Calculated properties

At the PBE0-D3(BJ) level, gaseous Nb(vinyl)Cl4 shows a Nb-C bond length (central atom to ligand) of 2.121 Å, a shortest Nb-Cl bond length (center to ligand) of 2.269 Å, an upper end of the range of central Nb to ligand Cl distances of 2.313 Å, a partial charge on the central Nb from IAO population analysis of 1.30 e and a QTAIM charge on the central Nb of 2.35 e.

According to ωB97X-D3(BJ), gaseous NbMe2⁻ (quintet, anion of: dimethylniobium) (remark: a ground state's spin is unsure) has a Nb–C interatomic distance (central atom to ligand) of 2.236 Å and an angle between two Nb–C bonds of 118 °.

According to ωB97X-D3(BJ), the vapor-phase ligand metathesis of NbCl5 with Zn(C2H5)2 giving Nb(C2H5)Cl4 and Zn(C2H5)Cl has an interatomic distance R(Nb-C) of the newly created bond in the first product of 2.14 Å, a Nb–C Mayer bond order in the first product (new bond) of 1.08, a Hirshfeld charge of Nb in the first product of 0.74 e, an interatomic distance R(Zn-Cl) of the newly created bond in the second product of 2.11 Å, a BO_Mayer(Zn–Cl) of the new bond in product 2 of 1.02 and a Hirshfeld charge on Zn in the second product of 0.50 e.

According to ωB97X-D3(BJ), the gas-phase ligand exchange NbI5 + Zn(C2H5)2 → Nb(C2H5)I4 + Zn(C2H5)I has an interatomic distance R(Nb-C) of the newly created bond in the first product of 2.15 Å, a Nb–C Mayer bond order in the first product (new bond) of 1.09, a Hirshfeld charge of Nb in the first product of 0.54 e, an interatomic distance R(Zn-I) of the newly created bond in the second product of 2.42 Å, a BO_Mayer(Zn–I) of the new bond in product 2 of 1.10 and a Hirshfeld charge on Zn in the second product of 0.45 e.

According to ωB97X-D3(BJ), gaseous NbMe⁺ (quartet, cation of: methylniobium) has a d(Nb–C) of 2.044 Å.

According to ωB97X-D3(BJ), the vapor-phase ligand metathesis of NbF5 with Al(CH3)3 giving Nb(CH3)F4 and Al(CH3)2F has an interatomic distance R(Nb-C) of the newly created bond in the first product of 2.12 Å, a Nb–C Mayer bond order in the first product (new bond) of 1.11, a Hirshfeld charge of Nb in the first product of 1.06 e, an interatomic distance R(Al-F) of the newly created bond in the second product of 1.67 Å, a BO_Mayer(Al–F) of the new bond in product 2 of 1.06 and a Hirshfeld charge on Al in the second product of 0.65 e.

At the ωB97X-D3(BJ) level, gaseous NbMe4 (name: tetramethylniobium) shows a Nb–C interatomic distance (central atom to ligand) of 2.142 Å, a smallest ∠(C–Nb–C) of 106 ° and a maximum C-Nb-C angle of 111 °.

At the PBE0-D3(BJ) level, gaseous Nb(tBu)F4 shows a Nb-C bond length (central atom to ligand) of 2.151 Å, a shortest Nb-F bond length (center to ligand) of 1.847 Å, an upper end of the range of central Nb to ligand F distances of 1.873 Å, a partial charge on the central Nb from IAO population analysis of 2.00 e and a QTAIM charge on the central Nb of 2.83 e.

At the ωB97X-D3(BJ) level, gaseous NbMe2⁺ (triplet, cation of: dimethylniobium) shows a Nb–C interatomic distance (central atom to ligand) of 2.066 Å and an angle between two Nb–C bonds of 112 °.

At the ωB97X-D3(BJ) level, the vapor-phase ligand metathesis of NbF5 with Al(C2H5)3 giving Nb(C2H5)F4 and Al(C2H5)2F shows an interatomic distance R(Nb-C) of the newly created bond in the first product of 2.12 Å, a Nb–C Mayer bond order in the first product (new bond) of 1.07, a Hirshfeld charge of Nb in the first product of 1.04 e, an interatomic distance R(Al-F) of the newly created bond in the second product of 1.67 Å, a BO_Mayer(Al–F) of the new bond in product 2 of 1.06 and a Hirshfeld charge on Al in the second product of 0.63 e.

At the ωB97X-D3(BJ) level, the product complex of the gas-phase ligand exchange Nb(CH3)3Cl2 + AlCl3 → Nb(CH3)2Cl3 + Al(CH3)Cl2 (singlet) shows a r(Nb–C) of the scissile bond of 4.90 Å, a Nb-C MBO (bond broken on reaction) of 0.00, a r(Al–Cl) of the scissile bond of 4.38 Å, an Al-Cl MBO (bond broken on reaction) of 0.00, a r_Nb–Cl (bond formed during the reaction) of 2.29 Å and a Nb-Cl Mayer bond order (bond formed by the reaction) of 1.25.